Calculated properties

1. reaction Ru(cyclo[CH2CHCHCHCHCH])* → Ru* + cyclo[CH2CHCHCHCHCH]* on Ru/Si-terminated CsCl-type RuSi(110) precovered with 14.4 Si per nm², 0.97 nm² cell: optB88-vdW//rev-vdW-DF2 (remark: this method puts whole depositions too far uphill) reaction energy with each species adsorbed separately -0.17 eV
2. the reaction SiH2Cl2* → SiH2Cl* + Cl* on Si-terminated C54-TiSi2(111) precovered with 4.4 CH3CH(CH3)O per nm², 1.36 nm² cell: RPBE//rev-vdW-DF2 (remark: not checked against measurements; the surface itself rearranges; the layer rearranges into a lower form than its reference; an adsorbed state may be short-lived; the layer rearranges into a higher form than its reference, and a lower one may exist; the layer has a lower arrangement that the search missed; the search may have missed a lower arrangement of the layer) reaction energy with each species adsorbed separately 1.97 eV
3. clean Ir(111), reaction MoCl4* → MoCl3* + Cl* (further dissociation; following MoCl5 → MoCl4* + Cl*; the grafted Mo is bonded to four Ir of the surface), 1.02 nm² cell: RPBE//r2SCAN+rVV10 (remark: not checked against measurements) reaction energy 0.08 eV
4. otherwise clean silicon(111)-2×2 with adatoms, reaction I* + H* → HI(g) (recombinative desorption) at an adatom and the nearest rest atom (Si-I and Si-H), 1.54 nm² cell: HSE06-D3(BJ)//r2SCAN+rVV10 (remark: not checked against measurements) reaction energy to the separated products 2.86 eV
5. SnO2 (amorphous), reaction Sn-O + HBr → Sn-Br + H-O of one molecule with one Sn-O bond, at one 1.98 Å bond picked for a low product, with the attacked Sn bonded to 6 O, and the leaving O to 2 Sn at an angle of 125° to the bond: rev-vdW-DF2 on r2SCAN+rVV10 geometries (remark: the same calculation in r2SCAN+rVV10 missed its lab check on reaction energies; a learned potential made the glass; other bonds change too; the search is unsure in glasses with a metal; the molecule falls apart with no barrier; includes a lasting rearrangement of the glass) net reaction energy E_rxn (reference: molecule in vacuum and empty glass matrix, negative values favorable) 0.18 eV
6. reaction N2O* → N2* + O* on Ru(0001) precovered with 1.3 COD per nm², 1.59 nm² cell, cod: 1,5-cyclooctadiene: r2SCAN+rVV10//rev-vdW-DF2 (remark: not checked against measurements) reaction energy with each species adsorbed separately -2.79 eV
7. otherwise clean silicon (001)-2×1 surface with one phosphorus atom just beneath the site, reaction SiH2Cl* → SiH2* + Cl* (decomposition of an adsorbed fragment; the group's Cl moves to a surface Si atom that is three or more bonds from its site, and its Si atom bonds to a surface Si atom that is two bonds from its site) at the two atoms of one dimer (Si-SiH2Cl and Si-Cl), 2.36 nm² cell: rev-vdW-DF2//r2SCAN+rVV10 (remark: not checked against measurements; the reference surface relaxed to a lower form) reaction energy -0.86 eV
8. reaction Al(Me-amd)(CH3)* → Al(CH3)* + Me-amd* on Al/Cu-terminated θ-CuAl2(101), Me-amd: N,N'-dimethylacetamidinate: r2SCAN+rVV10//rev-vdW-DF2 (remark: this method puts whole depositions too far uphill) reaction energy with each species adsorbed separately 0.37 eV
9. elementary step SiF2I* → SiF2* + I* on the Si-terminated ZrSi2(021) surface, axes c < a < b: optB88-vdW//rev-vdW-DF2 (remark: not checked against measurements) reaction energy with each species adsorbed separately -0.79 eV
10. Al(N(CH3)2)F* → Al(N(CH3)2)* + F* on Al-terminated NiAl(100): rev-vdW-DF2 (remark: this method puts whole depositions too far uphill) reaction energy with each species adsorbed separately 0.01 eV
11. GeSe (amorphous), reaction Ge-Se + CH3OH → Ge-OCH3 + H-Se of one molecule with one Ge-Se bond, at one 2.41 Å bond picked for a low transition state and for a low product, with the attacked Ge bonded to 1 Se and 3 Ge, and the leaving Se to 2 Ge at an angle of 113° to the bond: PBE0-D3(BJ) on r2SCAN+rVV10 geometries (remark: the same calculation in r2SCAN+rVV10 missed its lab check on reaction energies; a learned potential made the glass; the attacked bond doesn't fully break) net reaction energy E_rxn (reference: molecule in vacuum and empty glass matrix, negative values favorable) 0.55 eV
12. Si2H6* dissociation to 2 SiH3* on Mo(321) pre-covered with 7.2 Cl atoms/nm², 1.11 nm² cell: optB88-vdW//rev-vdW-DF2 (remark: not checked against measurements; the layer rearranges into a higher form than its reference, and a lower one may exist; an adsorbed state may be short-lived; it may split as it lands) reaction energy with each species adsorbed separately -2.59 eV